[DFT (PBE)] h-ZrRuP (space group P-62m): formation enthalpy = -1.13 eV per atom
[r²SCAN+rVV10] LiCuIn2Te4 (space group I-4): formation enthalpy = -0.53 eV per atom